Computed values

r²SCAN+rVV10 predicts that Sr3Bi2 (tristrontium dibismuthide) in #148 has an rms vibrational amplitude of strontium along a single axis at T = 298 K of 0.123 Å and an rms vibrational amplitude of bismuth along a single axis at T = 298 K of 0.111 Å.
HSE06 with spin–orbit coupling gives electrons in SrAg2S2 in P-3m1 a thermoelectric power (TEP) at 900 K with doping of 1e+18 per cubic centimetre of -441 uV/K, a thermoelectric power (TEP) at 900 K with doping of 1e+19 per cubic centimetre of -249 uV/K and a thermoelectric power (TEP) at 900 K with doping of 1e+20 per cubic centimetre of -95 uV/K.